DFT results

Al3Co5Ge2 (R-3m); r²SCAN; shear modulus μ: 96 GPa; elastic modulus: 247 GPa
orthorhombic SnS (Pnma); r2SCAN+rVV10; shear modulus μ: 22 GPa; elastic modulus: 54 GPa; vs observed: shear modulus = 14.5 GPa (ultrasonic pulse echo), Young's modulus = 39.6 GPa (ultrasonic pulse echo)
ordered InAs0.125P0.875 (Pm); r2SCAN+rVV10; mass density: 4.87 g/cm3; energy relative to competing phases: 7 meV/atom; energy of cohesion: 3.41 eV per atom
PdNiTi6 (F4_132); r²SCAN (remark: the magnetic order is undecided); site magnetic moment (max.): 0.40 μB; saturation magnetic polarisation J_s: 0.00 T; Fermi-level spin polarization magnitude: 3 %; lowest energy among non-FM spin configurations, referenced to FM: -6 meV per magnetic atom
BaLu2S4 (Pnma), (001) surface; r2SCAN+rVV10; E_surf: 0.88 J m⁻²
K4Zr3Se6 (R-3m), compare: mixture; LDA against the same mixture relaxed again; LDA decomposition energy (compound minus competing-phase mixture): 58 meV/atom
BaIrAs2 (Cmcm), (111) surface; r²SCAN; E_surf: 0.67 J m⁻²
Sc6Cu7BiO14 (R-3); r²SCAN; formation energy: -2.33 eV per atom